With LDA, we obtain for HfZrSiSe6 (P3m1, no. 156) (remark: doubtful: it includes the strain energy of another functional's geometry) a formation energy from the elements of -0.66 eV per atom.